First-principles data

compound; space group; system; functional; remark; result
TaGe; P213; (001) surface, 5.1 Å film; r2SCAN meta-GGA; -; "⟨d_NN⟩ 2.633 Å; film thickness measured between the outermost atomic centers 3.619 Å; shortest interatomic distance d_min 2.603 Å"
orthorhombic Mg7CdGe4O16; C2221, #20; middle pair; OFR2; doubtful: it includes the strain energy of another functional's geometry; pair association energy (negative favors association) -0.178 eV
rhombohedral ordered MgS0.5Te0.5; R3m, #160; neutral vacancy on the magnesium sublattice (V(Mg)) (next to 1 S and 3 Te), 64-atom cell; MS0; -; "total magnetization of the cell 2 Bohr magnetons; maximum local spin moment 0.300 Bohr magnetons"
triclinic Zr2Pd3Te10; P-1, #2; neutral palladium-on-tellurium antisite (Pd(Te)) (site 1 of 5), 30-atom cell, from the pure elements; MS-B86bl; doubtful: it includes the strain energy of another functional's geometry; defect formation energy 0.7 eV
tetragonal MgCoB; P4/nmm, #129; (100) slab, 10.5 Å film; HSE06 hybrid DFT; -; computed energy band gap 0.0 eV
hexagonal Nb3S4; P63/m, #176; nitrogen incorporated on the sulfur sublattice (N(S)) (6-fold site), 1 in 16; r2SCAN meta-GGA; -; "a-axis lattice constant 9.568 Å; c-axis lattice parameter 3.346 Å; average distance from the dopant site to its 6 nearest neighbors 2.373 Å; relative change in volume per atom -2.751 %"
NiGaO3; -; (001) film, about 9 Å thick ({0001} on the underlying hexagonal axes), with Sc for the outermost Ga; SCAN+rVV10; -; ionization energy 6.8 eV
trigonal Sr2Ni3; P-3m1, #164; (10-10) slab, 3.5 Å film; HSE03; -; "electronic density of states near the Fermi level (within about 0.2 eV) 0.521 states/eV per atom; spin polarization around the Fermi energy 11.28 %; maximum local spin moment 0.911 Bohr magnetons"
TiSn4S5Se5; -; P substituting for S (site 1 of 5) in a sheet, 1 in 10; HSE03; doubtful; "total magnetization of the cell 0.000 Bohr magnetons; maximum local spin moment 0.155 Bohr magnetons"
monoclinic SrReO3; C2/m, #12; -; GGA-PBEsol; -; K_0 94 GPa
triclinic CuAg3Zn2Sn2S8; P1, #1; -; PBEsol+D3; doubtful: it includes the strain energy of another functional's geometry; formation enthalpy -0.4 eV/atom
monoclinic PtSn2; P21/c, #14; (010) slab, 13.1 Å film; HISS; -; electronic density of states near the Fermi level (within about 0.2 eV) 0.308 states/eV per atom
ZrRhCuSi2; I-4m2; -; HSE06 hybrid DFT; -; electronic density of states near the Fermi level (within about 0.4 eV) 0.356 states/eV per atom
trigonal Th2N2S; P-3m1, #164; (11-20) slab, 15.9 Å film; HSE06 hybrid DFT; -; γ_surf 1.3 J/m2
orthorhombic NbPtGe; Pnma, #62; -; MACE-MPA-0 (machine-learned potential); -; formation enthalpy -0.6 eV/atom
hexagonal Zr2V3Ir; P63/mmc, #194; (10-10) slab, 13.3 Å film; r2SCAN meta-GGA; -; "⟨d_NN⟩ 2.642 Å; film thickness measured between the outermost atomic centers 11.82 Å; shortest interatomic distance d_min 2.382 Å"
trigonal ordered GaP0.5Sb0.5; P3m1, #156; -; r2SCAN meta-GGA; -; atomic volume 24 Å³/atom
triclinic Li4Cd2Si2SeS5Te2; P1, #1; -; DFT-LDA; -; effective mass of electrons 0.23 mₑ
arsenopyrite-type FeAsTe; -; (001) slab, 11.2 Å film; N12-SX; -; computed energy band gap 0.0 eV
BaRuZnP; P4/nmm; (100) surface, 7.9 Å film; r2SCAN+SOC; doubtful: it includes the strain energy of another functional's geometry; γ_surf 0.8 J/m2
Zr4Se7S; R3m; -; GW (G0W0 from r2SCAN); -; computed energy band gap 0.8 eV
monoclinic ordered Hg0.6Zn0.4Te; C2, #5; silver incorporated on the mercury sublattice (Ag(Hg)) (site 2 of 2), 1 in 9; HSE06 hybrid DFT; -; "computed largest E_g near the Fermi energy 0.792 eV; computed HOMO-LUMO gap 0.000 eV"
tetragonal Ba2MgCu3As4; P-4m2, #115; -; r2SCAN meta-GGA; -; electronic density of states near the Fermi level (within about 0.4 eV) 0.212 states/eV per atom
rhombohedral TiVO3; R3c, #161; magnesium incorporated on the vanadium sublattice (Mg(V)), 1 in 8; AM05; -; "total magnetization of the cell 3 Bohr magnetons; maximum local spin moment 1.928 Bohr magnetons"